{"compound": "Tl3ScF6", "space_group": "#225", "method": "r²SCAN", "remark": "has imaginary modes", "most imaginary phonon frequency [cm-1]": -102, "highest phonon frequency [cm-1]": 536, "highest longitudinal phonon frequency at gamma [cm-1]": 533}
{"compound": "Ba3CrS5", "space_group": "#193", "method": "r²SCAN", "remark": "has imaginary modes", "most imaginary phonon frequency [cm-1]": -141, "highest phonon frequency [cm-1]": 327}
{"compound": "Ba2NdMoO6", "space_group": "C2/m", "method": "r2SCAN+U", "remark": "has imaginary modes", "most imaginary phonon frequency [cm-1]": -22, "highest phonon frequency [cm-1]": 780}
{"compound": "Nb3MoO8", "space_group": "#8", "method": "r2SCAN+U", "remark": "has imaginary modes", "most imaginary phonon frequency [cm-1]": -210, "highest phonon frequency [cm-1]": 876, "highest longitudinal phonon frequency at gamma [cm-1]": 876}
{"compound": "Ba2CdUO6", "space_group": "#225", "method": "r²SCAN", "remark": "has imaginary modes", "most imaginary phonon frequency [cm-1]": -134, "highest phonon frequency [cm-1]": 765}
{"compound": "BaSrHfSnO6", "space_group": "#216", "method": "r²SCAN", "remark": "has imaginary modes", "most imaginary phonon frequency [cm-1]": -106, "highest phonon frequency [cm-1]": 816}
{"compound": "BiP5", "space_group": "P21/m", "method": "r²SCAN", "remark": "has imaginary modes", "most imaginary phonon frequency [cm-1]": -42}
{"compound": "Sr2AuO3", "space_group": "#71", "method": "r²SCAN", "remark": "has imaginary modes", "most imaginary phonon frequency [cm-1]": -437}
{"compound": "SrAg2GaF8", "space_group": "#10", "method": "r²SCAN", "remark": "has imaginary modes", "most imaginary phonon frequency [cm-1]": -42, "highest phonon frequency [cm-1]": 534, "highest longitudinal phonon frequency at gamma [cm-1]": 534}
{"compound": "CaMg2(SO4)3", "space_group": "#176", "method": "r²SCAN", "remark": "has imaginary modes", "most imaginary phonon frequency [cm-1]": -69, "highest phonon frequency [cm-1]": 1295, "highest longitudinal phonon frequency at gamma [cm-1]": 1295}
{"compound": "BaAlF6", "space_group": "#225", "method": "r²SCAN", "remark": "has imaginary modes", "most imaginary phonon frequency [cm-1]": -22}
{"compound": "potassium scandium molybdate", "space_group": "#164", "method": "r²SCAN", "remark": "has imaginary modes", "most imaginary phonon frequency [cm-1]": -36, "highest phonon frequency [cm-1]": 991}
{"compound": "barium hexafluorophosphate", "space_group": "#115", "method": "r2SCAN+rVV10", "remark": "has imaginary modes", "most imaginary phonon frequency [cm-1]": -27, "highest phonon frequency [cm-1]": 952, "highest longitudinal phonon frequency at gamma [cm-1]": 952}
{"compound": "C4H3KO4", "space_group": "#57", "method": "r2SCAN+rVV10", "remark": "has imaginary modes", "most imaginary phonon frequency [cm-1]": -342, "highest phonon frequency [cm-1]": 3180}
{"compound": "Rb2NaErF6", "space_group": "#225", "method": "r²SCAN", "remark": "has imaginary modes", "most imaginary phonon frequency [cm-1]": -29, "highest phonon frequency [cm-1]": 514}
{"compound": "SrCaTi2O6", "space_group": "Cmcm", "method": "r²SCAN", "remark": "has imaginary modes", "most imaginary phonon frequency [cm-1]": -112, "highest phonon frequency [cm-1]": 826}
{"compound": "SrCu2F8", "space_group": "#97", "method": "r²SCAN", "remark": "has imaginary modes", "most imaginary phonon frequency [cm-1]": -46, "highest phonon frequency [cm-1]": 714, "highest longitudinal phonon frequency at gamma [cm-1]": 714}
{"compound": "Ba3Sn2O7", "space_group": "#65", "method": "r2SCAN+rVV10", "remark": "has imaginary modes", "most imaginary phonon frequency [cm-1]": -43, "highest phonon frequency [cm-1]": 768, "highest longitudinal phonon frequency at gamma [cm-1]": 768}
{"compound": "SrPd2Bi2", "space_group": "#129", "method": "r2SCAN+rVV10", "remark": "has imaginary modes", "most imaginary phonon frequency [cm-1]": -37, "highest phonon frequency [cm-1]": 165}
{"compound": "CsTlF3", "space_group": "#225", "method": "r²SCAN", "remark": "has imaginary modes", "most imaginary phonon frequency [cm-1]": -56, "highest phonon frequency [cm-1]": 442}
{"compound": "Ba3GeO5", "space_group": "#140", "method": "r²SCAN", "remark": "has imaginary modes", "most imaginary phonon frequency [cm-1]": -81, "highest phonon frequency [cm-1]": 774, "highest longitudinal phonon frequency at gamma [cm-1]": 774}
{"compound": "TiSn(BO3)2", "space_group": "#148", "method": "r²SCAN", "remark": "has imaginary modes", "most imaginary phonon frequency [cm-1]": -88, "highest phonon frequency [cm-1]": 1358, "highest longitudinal phonon frequency at gamma [cm-1]": 1351}
{"compound": "K2NaInF6", "space_group": "Fm-3m", "method": "r²SCAN", "remark": "has imaginary modes", "most imaginary phonon frequency [cm-1]": -78, "highest phonon frequency [cm-1]": 539, "highest longitudinal phonon frequency at gamma [cm-1]": 538}
{"compound": "dittmarite-type KMgPO4·H2O", "method": "r²SCAN", "remark": "has imaginary modes", "most imaginary phonon frequency [cm-1]": -152, "highest phonon frequency [cm-1]": 3601, "highest longitudinal phonon frequency at gamma [cm-1]": 3601}